DFT results

AuCu4Ni2Pd5 (space group P-3m1) / r²SCAN (remark: the magnetic order is undecided) / total magnetic moment per atom 0.23 μ_B/atom
Nb4Si3 (space group P2_1/c) / r²SCAN / total magnetic moment per atom 0.00 μ_B/atom
CuVMoI6 (space group Fdd2) / r2SCAN+U+rVV10 / total magnetic moment per atom 0.00 μ_B/atom
N4Sc2W (space group Fmm2) / r²SCAN / total magnetic moment per atom 0.00 μ_B/atom
MnRuTc3V3 (space group R-3m) / r²SCAN / total magnetic moment per atom 0.39 μ_B/atom
LiO2 (lithium superoxide) (space group Cccm) / HSE06 / total magnetic moment per atom 0.00 μ_B/atom
KO9OsSr2Tc2 (space group I4/mmm) / HSE06 / total magnetic moment per atom 0.00 μ_B/atom
Na4Fe3OsO12 (space group P-1) / r2SCAN+U / total magnetic moment per atom 0.64 μ_B/atom
Y2VTe5 (space group C2/m) / r2SCAN+rVV10 (remark: the magnetic order is undecided) / total magnetic moment per atom 0.00 μ_B/atom
As2CuMgY (space group P3m1) / r2SCAN+rVV10 / total magnetic moment per atom 0.00 μ_B/atom
NaLi2B3C3 (space group Pnma) / r²SCAN / total magnetic moment per atom 0.00 μ_B/atom
Co3NiS4 (space group R3m) / r2SCAN+rVV10 (remark: the magnetic order is undecided) / total magnetic moment per atom 0.00 μ_B/atom